First-principles data

formula & symmetry & case & theory & lowest of the three local vibrational mode energies of F (host atoms fixed) [meV] & second-lowest of the three local vibrational mode energies of F (host atoms fixed) [meV] & vibrational quantum hν of F in a rigid host (stiffest of three modes) [meV] \\
\hline
Ta2AlC & P63/mmc & interstitial F, most stable site, F next to 3 Al and 2 Ta & r2SCAN meta-GGA & 22 & 22 & 44 \\